Task: estimate the r2SCAN result for KVBrCl5 (Imm2, No. 44) (remark: doubtful: the cell and its end members may not have kept one structure).
Answer: energy of mixing from KVCl6 and KVBr6 in the F-43m structure 0.469 meV/atom